PBE gives Cd4S3Se [Amm2] (+3% uniaxial strain along [010]) a calculated direct gap Eg,dir of 0.745 eV. HSE06+D3(BJ) gives Al₃In₂P₂As₃ [#160] (under 8 GPa pressure) a calculated direct gap Eg,dir of 2.051 eV. HSE06 predicts that GeSiO₄ [#187] (in the unit cell of HfSiO₄) has a calculated direct gap Eg,dir of 3.245 eV. GW (G0W0@PBE) gives Ge2STe [Cm] (-1.5% biaxial strain in the (100) plane) a calculated direct gap Eg,dir of 0.470 eV. HSE03 gives ZrOSe [F-43m] a calculated direct gap Eg,dir of 2.157 eV. PBEsol gives Sn₂Hf₄SiGeO₁₆ [#115] (uniaxial [110] strain of +1.6%, laterally clamped) a calculated direct gap Eg,dir of 3.213 eV. HSE06@PBE gives Al₃AsSb₂ [#44] (+2.4% (001) biaxial strain) a calculated direct gap Eg,dir of 1.674 eV. PW91 predicts that SiGe [#156] has a calculated direct gap Eg,dir of 0.592 eV.